DFT results

B2 K1 O6 P1 (No. 40); DFT (r2SCAN); ΔHf: -2.46 eV atom⁻¹
Cu1 K1 S1 (No. 63); r2SCAN+rVV10; ΔHf: -0.85 eV atom⁻¹
Ba2SrMoO6 (R-3); hybrid DFT (HSE06); ΔHf: -2.65 eV atom⁻¹
Li2MgTiO4 (I4/mmm); DFT (r2SCAN); ΔHf: -2.80 eV atom⁻¹